DFT results

At the r2SCAN level, Zn2Au [Pnma] shows a mean atoms-in-molecules (AIM) basin volume for Au of 20.9 Å3 and a mean atoms-in-molecules (AIM) basin volume for Zn of 12.7 Å3.
At the r2SCAN+rVV10 level, Cu2GeTe2Se [Cmc21] shows a mean atoms-in-molecules (AIM) basin volume for Cu of 16.2 Å3, a mean atoms-in-molecules (AIM) basin volume for Ge of 19.5 Å3, a mean atoms-in-molecules (AIM) basin volume for Te of 34.0 Å3 and a mean atoms-in-molecules (AIM) basin volume for Se of 27.8 Å3.
According to r2SCAN+rVV10, BaSrPbBr6 [P-31c] has a mean atoms-in-molecules (AIM) basin volume for Ba of 29.1 Å3, a mean atoms-in-molecules (AIM) basin volume for Sr of 19.5 Å3, a mean atoms-in-molecules (AIM) basin volume for Pb of 25.2 Å3 and a mean atoms-in-molecules (AIM) basin volume for Br of 44.9 Å3.
According to r2SCAN+U, Ti2Sn(PO4)3 [R-3c] has a mean atoms-in-molecules (AIM) basin volume for Ti of 7.3 Å3, a mean atoms-in-molecules (AIM) basin volume for Sn of 22.4 Å3, a mean atoms-in-molecules (AIM) basin volume for P of 2.8 Å3 and a mean atoms-in-molecules (AIM) basin volume for O of 15.8 Å3.